Simulation summary

According to GGA-PBE, a (010) slab of titanium vanadium tungsten nitride (TiVWN3) in Amm2 (film thickness 4.3 Å) has a density of states within about 0.2 eV of the Fermi level of 0.693 states/eV per atom.

At the DFT-LDA level, HfZrSe2Te2 in P2/m shows a density of states within about 0.2 eV of the Fermi level of 0.231 states/eV per atom.

According to GGA-PBE, a (100) slab of Nb-W-Mo compound Nb2W2Mo in C2/m (film thickness 19.4 Å) has a density of states within about 0.2 eV of the Fermi level of 0.576 states/eV per atom.

According to r²SCAN, Sn3C2Ge in P3m1 has a density of states within about 0.2 eV of the Fermi level of 0.127 states/eV per atom.

At the GGA-PBEsol level, the (001) surface of PtSn4 in Ccce (12.8 Å film) shows a density of states within about 0.2 eV of the Fermi level of 0.464 states/eV per atom.

At the optB88-vdW level, a (11-20) slab of molybdenum ruthenium nitride (MoRuN2) in P6_3/mmc (film thickness 5.7 Å) shows a density of states within about 0.2 eV of the Fermi level of 0.612 states/eV per atom.

According to GGA-PBE, the (010) surface of ZrTiNbN3 in Imm2 (6.6 Å film) has a density of states within about 0.2 eV of the Fermi level of 0.378 states/eV per atom.

According to r²SCAN, a (110) slab of Ir-In-Bi compound IrInBi in F-43m (film thickness 11.4 Å) has a density of states within about 0.2 eV of the Fermi level of 0.502 states/eV per atom.

According to r²SCAN, a (001) slab of hafnium zirconium nitride (HfZrN2) in I4_1/amd (film thickness 9.1 Å) has a density of states within about 0.2 eV of the Fermi level of 0.398 states/eV per atom.

According to GGA-PBEsol, cementite-type PPd3(010) (film thickness 7.4 Å) has a density of states within about 0.2 eV of the Fermi level of 0.392 states/eV per atom.

According to GGA-PBEsol, the Ru-Cu compound RuCu2 in I4/mmm has a density of states within about 0.2 eV of the Fermi level of 0.851 states/eV per atom.

According to PW91, a (001)-oriented slab of titanium silicide (TiSi) (around 10 Å in thickness) has a density of states within about 0.2 eV of the Fermi level of 0.846 states/eV per atom.